Computed values

Formula, Case, Functional, Remark, Initial-state Ga 1s binding-energy shift (relative to its element's mean in the defect-free film) [eV], Initial-state Ga 1s binding-energy shift (relative to the same atom without the defect) [eV]
low-density a-InGaZnO4 (ρ = 4.75 g/cm³), "Ga atom (bonded to 4 O; 3.34 Å from the defect) at interstitial H (charge +1; as a hydroxyl; nearest metals In at 2.5 Å, In at 2.5 Å, Zn at 2.6 Å, In at 2.7 Å and In at 2.7 Å)", DFT (r2SCAN), "not checked against measurements; a learned potential made the glass; without the cell's charged background, about 0.2 eV higher per unit of positive charge; with the core hole its sign may differ", 0.25, 0.32